Computed values

Crystal & Space group & Case & Method & Remark & Result \\
\hline
FeOCl (ferric oxychloride) & - & 2D sheet & r2SCAN meta-GGA & not the ground state & electron affinity 6.5 eV \\
Ti$_{6}$InGaN$_{2}$ & P4/mmm & - & r2SCAN meta-GGA & - & formation energy -1.0 eV/atom \\
ZnHg$_{3}$P$_{8}$ & C2/m & - & HSE06+D3(BJ) & - & density of states within about 0.4 eV of the Fermi level 0.135 states/eV per atom \\
RbCu$_{2}$Zn$_{2}$As$_{3}$ & P$\bar{4}$m2 & - & DFT (PBEsol) & - & density of states within about 0.2 eV of the Fermi level 0.426 states/eV per atom \\